Computed values

DD-PBE0 on HSE06 geometries gives interstitial B in zinc-blende SiGe (space group F-43m) (an ordered alloy, charge 0, spin 1/2, about Cs symmetry, nucleus: Si with 4 Ge at 2.37 to 2.40 Å, 5.5 Å from the atom with the most spin, mean of 2 alike) (remark: this charge is never the stable one; the isotropic part lacks core polarization) an A_iso(²⁹Si) of -22.1 MHz and an axial component b of the ²⁹Si hyperfine tensor (A∥ = a + 2b) of -1.34 MHz.
HSE06 predicts that a regular C-C bond with added 2 H near the interface of SiO2 on the polar faces of 4H-SiC (model 4) (1.1 Å into the 4H-SiC from its (0001) silicon-face interface with SiO2 (interface 1)) (remark: one site in one model; the defect moves or rebonds away from this site; not checked against measurements) has a total binding energy with respect to 2 isolated H atoms (positive = stable), with the charge state held at +2 of 5.28 eV, a total binding energy with respect to 2 isolated H atoms (positive = stable), with the charge state held at +1 of 5.28 eV, a total binding energy with respect to 2 isolated H atoms (positive = stable), with the charge state held at 0 of 4.63 eV, a binding energy (positive if bound) relative to 2 free H atoms (Fermi level at the VBM of 4H-SiC) of 5.28 eV, a binding energy (positive if bound) relative to 2 free H atoms (Fermi level at mid-gap of 4H-SiC) of 4.63 eV and a binding energy (positive if bound) relative to 2 free H atoms (Fermi level at the CBM of 4H-SiC) of 4.63 eV.
rev-vdW-DF2 predicts that AlCpCl adsorbed on Al/Ir-terminated IrAl(110) has a net Bader charge of the adsorbate of 0.28 e, a ΔWF on adsorption, 1.02 nm² per adsorbate of -0.34 eV and an ω_max of the adsorbate (harmonic) of 3073 cm^-1.
transition-state theory on HSE06-D3(BJ)//r2SCAN+rVV10 predicts that pentakis(dimethylamido)tantalum adsorbed on a full inhibitor layer of bis(dimethylamino)dimethylsilane (bound by SiMe2(NMe2)2 + H* → SiC4H12N* + C2H7N; 2.1 per nm²), less one molecule per cell, on amorphous SiO2 with 4.1 OH per nm² (1.45 nm² cell, gas at 10 Pa) (remark: not checked against measurements; one patch of a glass that a learned potential made; the reference layer relaxed to a lower form; the slab has a lower form; with estimated vibrations) has a log10(equilibrium coverage) of the molecularly adsorbed species at 250 °C, as a fraction of sites and with reactions neglected of -7.4.
HSE06-D3(BJ)//r2SCAN+rVV10 predicts that the reaction O-H* + Hf(NEtMe)4 → O-Hf(NEtMe)3* + HNEtMe (Hf(NEtMe)4 = tetrakis(ethylmethylamido)hafnium) at a full inhibitor layer of acetylacetone (enol) (bound by Hacac + OH* → C5H7O2* + H2O; 3.3 per nm²) on amorphous HfO2 with 6.7 OH per nm² (1.19 nm² cell) (remark: not checked against measurements; a surface atom is drawn up, over an unknown barrier; an unconfirmed saddle; crowded by its periodic images; one patch of a glass that a learned potential made) has a ΔE‡ (from the adsorbed state) of 2.14 eV.
HSE06-D3(BJ)//r2SCAN+rVV10 with a CCSD(T) cluster correction predicts that the etch step H2O2(g) → H2O (near the surface, with no covalent bond to it) + O (on its neighbour Si and a further Si), with the surface's Si-Si parted (the first reaction of H2O2 near the Si-Si back bond of (*Si)2(*SiH)SiH) on dimer-reconstructed Si(100)-(2×1) surface with each dimer atom capped by one H (1.18 nm² surface cell) (remark: r2SCAN+rVV10 missed its lab check on barriers; another bond may react more easily) has a ΔE‡ relative to the adsorbed state of 1.10 eV, a transition-state energy vs. reactants at infinite separation of 0.85 eV, an activation energy of the reverse reaction of 5.91 eV and an overall activation energy, taken as the largest climb from any state to a later one of 1.10 eV.
r2SCAN+rVV10 predicts that the reaction MoCp2H2 → C10H11Mo* + H* (by C-H scission; MoCp2H2 = bis(cyclopentadienyl)dihydridomolybdenum) on clean (0001) facet of Ru (1.01 nm² supercell) (remark: crowded by its periodic images) has a q_Bader of the reacting C atom at the transition state of -0.24 e and a q_Bader of the reacting H atom at the transition state of -0.04 e.
harmonic transition-state theory on RPBE//rev-vdW-DF2 gives bond scission in CCCCC* to give CCCC* and a carbon adatom on the Ru/Si-terminated (110) facet of RuSi in its CsCl-type phase a base-10 logarithm of the forward reaction rate constant in s⁻¹ at 200 °C of -9.2, a base-10 logarithm of the forward reaction rate constant in s⁻¹ at 300 °C of -5.4 and a base-10 logarithm of the forward reaction rate constant in s⁻¹ at 400 °C of -2.8.
r2SCAN molecular dynamics predicts that the recoil ejection of N from the surface of rearranged amorphous Si3N4 with F and NH (single trajectory, N bonded to 3 Si atoms of the slab and 1.35 Å lower than the highest atom, given 11.16 eV of kinetic energy along the outward normal, 1.16 nm² supercell, T = 0 K) (remark: a learned potential made the glass) has a kinetic energy of the nitrogen atom's motion normal to the surface at 4.48 fs into the trajectory of 9.10 eV, a kinetic energy of the nitrogen atom's motion normal to the surface at 9.86 fs into the trajectory of 4.93 eV, a kinetic energy of the nitrogen atom's motion normal to the surface at 17.83 fs into the trajectory of 1.85 eV, a kinetic energy of the nitrogen atom's motion normal to the surface at 28.33 fs into the trajectory of 0.92 eV and a kinetic energy of the nitrogen atom's motion normal to the surface at 44.83 fs into the trajectory of 0.51 eV.
r2SCAN+rVV10 gives the reaction MoCl5 → MoCl4* + Cl* at a full inhibitor layer of methanesulfonic acid (bound by MeSO3H + OH* → CH3SO3* + H2O; 3.6 per nm²), less one molecule per cell, on amorphous Al2O3 film surface with an areal OH density of 7.2/nm² (1.11 nm² supercell) (remark: an unconfirmed saddle; one patch of a glass that a learned potential made; the slab has a lower form) a reacting Mo···O separation at the transition state of 1.97 Å, a reacting Cl···Al separation at the transition state of 2.54 Å, a reacting Mo···Cl separation at the transition state of 2.54 Å and a reacting O···Al separation at the transition state of 1.88 Å.
HSE06 gives an O vacancy with added S near the interface of amorphous Al2O3 on amorphous InGaZnO4 (2.4 Å into the amorphous InGaZnO4 from interface 1) (remark: one site in one model) a total spin magnetisation in charge state +1 of 1 μB, a nearest-neighbor distance of the S atom, to Zn, charge state +1 of 2.267 Å, an IAO charge of the S atom, charge state +1 of -0.26 e and a Hirshfeld spin moment of the S atom carrying the most spin, charge state +1 of 0.60 μB.
ωB97M-V/SMD//B3LYP-D4 predicts that the breaking of the Hf-O bond in a cluster model of HfO2, Hf(OH)3-OHf(OH)3, on reaction with F⁻ in the aqueous phase (1 further explicit water, etchant at 1 mol/L, a path on which the metal first binds the new group) (remark: this method missed its lab check; includes the metal's uptake of water; the metal may hold too few waters; with so few waters the separated reactants lie too high, so the etchant seems too reactive; forms with a further bridge, which can be much lower, were left out) has an electronic energy ΔE of the prereaction complex referenced to the free reactants of -99.5 kJ mol⁻¹, an electronic energy of TS1 (Hf–F bond formation) relative to the isolated reactants of -84.3 kJ mol⁻¹, a ΔE_elec(separated reactants → IM1, bond unbroken, new metal-bound group other than H2O) of -164.2 kJ mol⁻¹, an electronic energy of TS2 (H transfer) relative to the separated reactants of -95.2 kJ mol⁻¹, an electronic energy of the second intermediate (bond intact, new non-water ligand on the metal) relative to separated reactants of -170.0 kJ mol⁻¹ and an E_elec(TS3, Hf–O cleavage) − ΣE_elec(isolated reactants) of -107.5 kJ mol⁻¹.
PBE0-D3(BJ)//ωB97X-D3(BJ) predicts that the gas-phase ligand exchange SiHCl3 + Al(CH3)3 → SiCl3CH3 + AlH(CH3)2 (remark: not checked against measurements) has a singlet TS enthalpy relative to isolated reactants (T = 298 K) of 61.9 kJ mol⁻¹.
dielectric-dependent r2SCAN hybrid on r2SCAN geometries gives the 90° Shockley partial dislocation in boron arsenide (space group F-43m) (Burgers vector 1/6⟨112⟩, line along ⟨110⟩, glide plane (111), core structure: glide set, with the double-period reconstruction, dipole array with cores 17 Å apart) (remark: not checked against measurements) an average line energy of the As- and B-terminated dislocation cores, sum of core, elastic strain and fault terms of 0.938 eV/Å.
r2SCAN with semicore states gives an O atom (bonded to 2 In and 1 Ga at 1.81 to 2.23 Å) in amorphous mixed oxide of indium, gallium and zinc in the atomic proportions 5:1:6 (quenched sample no. 2, free of defects) (remark: such values missed their lab check; a learned potential made the glass) a nuclear quadrupole coupling constant C_Q of ¹⁷O of 4.53 MHz.
r2SCAN+rVV10 gives wurtzite ZnO(0001), hydroxylated (5.6 bridging OH nm⁻²), after HF uptake of 1.8 nm⁻² (1.08 nm² surface cell) (remark: a rebuilt layer, which a real surface needn't reach; from a provisional projection; the polar slab has an unscreened field) a bond-averaged H-O ICOHP for added H atoms with O coordination number 1 of -9.09 eV and a mean ICOBI per H–O bond, added H with 1 O neighbors of 0.72.
r2SCAN predicts that Ta on Ti's site in anatase TiO2 (space group I41/amd) has a tantalum Bader net charge at a total defect charge of +1 of 3.06 e.
r2SCAN predicts that an O atom (bonded to 2 In and 2 Zn; 3.91 Å from the defect) at interstitial H (charge -1; as H on metal; nearest metals Zn at 1.6 Å, Ga at 1.8 Å, In at 3.0 Å, In at 3.2 Å and Zn at 3.3 Å) in amorphous mixed oxide of indium, gallium and zinc in the atomic proportions 2:1:1 (remark: such values missed their lab check; a learned potential made the glass; usually not the lowest form at this charge) has a nuclear quadrupole coupling constant C_Q of ¹⁷O of 1.89 MHz and an asymmetry parameter η of the electric field gradient tensor of 0.26.
r2SCAN+rVV10 gives the etch step *MoOCl2 + *Cl → MoOCl3(g) (the Mo is an adatom, and takes Cl from the terrace) on Mo(110) with 5.4 Cl per nm² on its terrace (1.12 nm² cell) (remark: not checked against measurements; a structure isn't fully relaxed; the saddle may be that of another motion) an E_act relative to an intermediate state of 0.40 eV and an Ea,reverse relative to an intermediate of 0.39 eV.
ωB97X-D3(BJ) gives gaseous GeH(OMe)⁺ (doublet, cation of: hydrido(methoxo)germanium) a Hirshfeld partial charge on germanium of 0.82 e, a charge from Hirshfeld population analysis on the lone H bound to the central Ge of 0.07 e, a Hirshfeld fragment charge of CH3O of 0.10 e, a Hirshfeld Nα − Nβ for the Ge atom of 0.61, a Hirshfeld spin population ρ_spin of the single-atom H substituent on the central Ge of 0.20 and a sum of Hirshfeld atomic spin populations over the methoxo ligand of 0.19.
RPBE//rev-vdW-DF2 gives AlH(CH3)Cl on the mixed aluminum/cobalt-terminated CoAl (110) surface (remark: the same calculation in rev-vdW-DF2 missed its lab check on binding energies; some starts fell apart, so it may be short-lived) a harmonic-oscillator adsorption free energy at 10 Pa, 200 °C of -0.65 eV, a harmonic-oscillator adsorption free energy at 10 Pa, 300 °C of -0.39 eV and a harmonic-oscillator adsorption free energy at 10 Pa, 400 °C of -0.13 eV.
harmonic transition-state theory on RPBE//rev-vdW-DF2 gives the reaction SiHCl2* → SiHCl* + Cl* on Si-terminated Mo5Si3(110) a base-10 logarithm of the forward reaction rate constant in s⁻¹ at 200 °C of 4.1, a base-10 logarithm of the forward reaction rate constant in s⁻¹ at 300 °C of 5.6, a base-10 logarithm of the forward reaction rate constant in s⁻¹ at 400 °C of 6.7 and a log₁₀(k_−1/s⁻¹), reverse step, per site with θ = 1 for each reacting adsorbate, T = 300 °C of 4.7.
r2SCAN gives a Zn atom (bonded to 4 O; 3.78 Å from the defect) at an O vacancy (charge +2; the missing O was bonded to 2 In and 1 Zn; nearest metals Zn at 2.2 Å, In at 2.3 Å, In at 2.7 Å, Zn at 3.2 Å and In at 3.3 Å) in amorphous In-Ga-Zn oxide (In:Ga:Zn = 5:1:3) (remark: such values missed their lab check; a learned potential made the glass) a nuclear quadrupole coupling constant C_Q of ⁶⁷Zn of 20.8 MHz and an asymmetry parameter η of the electric field gradient tensor of 0.76.
r2SCAN gives an O atom (bonded to 1 In, 1 Ga and 1 Zn; 2.74 Å from the defect) at an O vacancy (charge +2; the missing O was bonded to 1 In and 2 Ga; nearest metals In at 2.1 Å, Ga at 2.6 Å, Ga at 2.7 Å, Ga at 2.8 Å and Zn at 3.0 Å) in InGaZnO4 in the amorphous state (remark: not checked against measurements; a learned potential made the glass; includes a lasting rearrangement of the glass; without the cell's charged background, about 0.2 eV higher per unit of positive charge; with the core hole its sign may differ) a ΔEB(O 1s, initial state) with respect to the pristine-film O average of 0.10 eV and an initial-state oxygen 1s core-electron binding energy minus that of the same atom without the defect of 0.04 eV.
r2SCAN-D4//ωB97X-D3(BJ) predicts that gaseous TeF3 (name: tellurium trifluoride) (remark: this method's mean absolute error is over its lab check's limit) has an adiabatic electron affinity (AEA) of 2.82 eV.
ωB97M-V//ωB97X-D3(BJ) gives gaseous C6HF5 (name: pentafluorobenzene) a C 2p contribution to the hole orbital after ionisation without geometry relaxation of 72 %, a F 2p contribution to the hole orbital after ionisation without geometry relaxation of 23 %, a fraction of the vertically ionized orbital outside the occupied free-atom shells of 5 % and an rms radius of the hole orbital for vertical ionization of 1.9 Å.
BEEF-vdW + harmonic transition-state theory on rescaled rev-vdW-DF2 geometries and vibrations gives C in-diffusion at Al/Ni-terminated NiAl(110) (C areal density 1.4 nm⁻², from the energetically preferred site in the top 2.15 Å to that 2.15–4.3 Å below the surface) (remark: not checked against measurements; a whole plane shifted sideways, so it may depend on the slab's size) a lg(k/s⁻¹) at 200 °C of 3.6, a lg(k/s⁻¹) at 300 °C of 5.3 and a lg(k/s⁻¹) at 400 °C of 6.4.
r2SCAN+rVV10 predicts that the reaction Al* + F* + Hacac(g) → Al(acac)* + HF(g) at a top Al atom (originally bonded to 5 F) on amorphous AlF3 (1.39 nm² cell) (remark: not checked against measurements; one site of one small amorphous model) has a reaction energy of the ligand uptake step of -0.47 eV.
r2SCAN-D4//ωB97X-D3(BJ) predicts that gaseous CdBr2 (name: cadmium dibromide) (remark: not checked against measurements) has an adiabatic ionization potential of 10.08 eV, a VEA of 0.75 eV, an adiabatic electron affinity (AEA) of 1.68 eV and a vertical photodetachment energy of the anion of 2.64 eV.
PBEsol (partly with r2SCAN force constants) + T-matrix and Boltzmann transport predicts that a substitutional vanadium impurity at the Mg site in magnesia (neutral defect with 3 unpaired electrons, concentration 1 × 10²⁰ cm⁻³, T = 300 K, RTA) (remark: the same calculation in r2SCAN missed its lab check; leaves out scattering by the defect's spin or reorientation) has a 50% accumulation frequency of the lattice thermal conductivity of 6.1 THz and a phonon MFP Λ at κ_cum/κL = 50% of 32 nm.
r2SCAN+rVV10 predicts that tellurium-doped o-HfO2 (Pbcn), dopant content 3.12% of cation sites (fully relaxed Hf31TeO64 supercell, one special quasi-random structure) has a V/N_cation of 36.57 Å3.
rev-vdW-DF2 gives the reaction cyclo[CH(SiI)CHCHCHCH]* → cyclo[CH(Si)CHCHCHCH]* + I* on Si-terminated hexagonal MoSi2(10-11) an I-Si separation at the saddle point for the dissociating bond of 3.91 Å, an absolute value of the transition-state imaginary frequency, frozen slab of 19 cm^-1, a net adsorbate charge at the transition state from Bader analysis of -1.33 e and a ZPE correction to the forward barrier of -0.01 eV.